Ga3AlBr6 in Cmc21 by r²SCAN+rVV10 -> gallium 4s occupation number per atom 1.9, normalized first moment of the occupied Ga 4s projected density of states about the VBM -2.93 eV, gallium 4p occupation number per atom 0.9, aluminum 3p occupation number per atom 1.6, bromine 4p occupation number per atom 5.3, normalized first moment of the occupied Br 4p projected density of states about the VBM -2.42 eV